Calculated properties

Formula	Case	Method	Remark	Result
a single Ru adatom on Pd(111)	-	DFT-PBEsol	-	d_min(adatom–Pd) at the lowest-energy adsorption site 2.43 angstrom; height h at the preferred adsorption site, above the top atom of the clean surface 1.76 angstrom; q_Bader at the most stable adsorption site 0.35 e; absolute value of the Hirshfeld-projected spin moment on the adatom, most stable site 2.74 Bohr magnetons; hcp-site energy referenced to the fcc site -0.012 eV
elementary step CH3CH2CH* + * → CH3CH2C* + H* on Ir(211)	-	r2SCAN+rVV10//rev-vdW-DF2	not checked against measurements	reaction energy at infinite separation of the adsorbed species -0.70 eV
a-InGaZnO4 cooled at a rate of 270 × 10¹² K/s	O atom (bonded to 2 Ga and 2 Zn; 3.56 Å from the defect) at interstitial H (charge +1; as a hydroxyl; nearest metals Ga at 2.4 Å, Zn at 2.5 Å, Zn at 2.6 Å, In at 2.9 Å and Zn at 2.9 Å)	DFT-r2SCAN	not checked against measurements; a learned potential made the glass; includes a lasting rearrangement of the glass; without the cell's charged background, about 0.2 eV higher per unit of positive charge; with the core hole its sign may differ	initial-state O 1s binding energy relative to the average for oxygen in the defect-free film 0.45 eV; initial-state O 1s core-level binding energy shift relative to the same atom in the defect-free structure 0.21 eV
scandium-doped wurtzite GaN (25% of cation sites)	(0001) film at -3% biaxial strain, one quasi-random Ga36Sc12N48 cell	DFT-r2SCAN	the same calculation in r2SCAN+rVV10 missed its lab check	high-frequency relative permittivity ε∞ perpendicular to c 5.55; electronic contribution-only relative permittivity ε∞,33, 3 ∥ c 5.82